| compound | space group | system | method | result |
|---|---|---|---|---|
| Pb2SnS3 | Pmmn | (010) surface, 6.2 Å film | HSE06+BSE | Eb^exc of the direct-exciton ground state 0.564 eV; first bright exciton energy EX 0.931 eV |
| MoWSSe3 | P21/m, No. 11 | two-dimensional crystal, 1-layer-thick film | HSE06+BSE | Eb^exc of the direct-exciton ground state 0.505 eV; first bright exciton energy EX 1.666 eV |
| KHS | R3m, No. 160 | (11-20) surface plane, film thickness 4.9 Å | HSE06+BSE | Eb^exc of the direct-exciton ground state 2.089 eV; first bright exciton energy EX 2.104 eV |
| SiC | R3m, No. 160 | two-dimensional crystal, 1-layer-thick film | HSE06+BSE | Eb^exc of the direct-exciton ground state 1.178 eV; first bright exciton energy EX 2.194 eV |
| SbSeCl | P63mc | sheet, 1 layer | G0W0+BSE | Eb^exc of the direct-exciton ground state 0.655 eV; first bright exciton energy EX 2.733 eV |
| InSeF | C2/m | sheet, 1 layer | HSE06+BSE | Eb^exc of the direct-exciton ground state 1.127 eV; first bright exciton energy EX 1.829 eV |
| ZrOTe | P4/nmm, No. 129 | two-dimensional crystal, 1-layer-thick film | HSE06+BSE | Eb^exc of the direct-exciton ground state 0.410 eV |
| SrMg2V2O8 | R3m | - | HSE06+BSE | Eb^exc of the direct-exciton ground state 1.687 eV; first bright exciton energy EX 3.117 eV; n_BSE(589 nm) 2.079 |